Computed values

Ir (Fm-3m, no. 225), Mn_Ir-H_i pair, cell with 108 lattice sites, defect–defect distance 3.28 Å, 3 bridging host atoms, H 6-fold coordinated to Ir | r2SCAN | shortest H-Ir interatomic distance: 1.93 Å